| formula | system | theory | remark | harmonic vibrational frequency (intensity-weighted average) [cm^-1] |
|---|---|---|---|---|
| α-cristobalite SiO₂(101) slab bearing 4.9 single silanols (≡Si-OH) per square nanometer of surface | band of the bend of OH bonded to Si (mixed with the Si-O stretch of OH bonded to Si; motion of the slab's own bonds; the lower in wavenumber of 2 such; 4 modes per cell) at the reacting site after the step O-H* + MoOCl4 → O-MoOCl3* + HCl, 1.6 nm² cell | r²SCAN+rVV10 | such values missed their lab check in r2SCAN+rVV10; the product may have lower forms | 889 |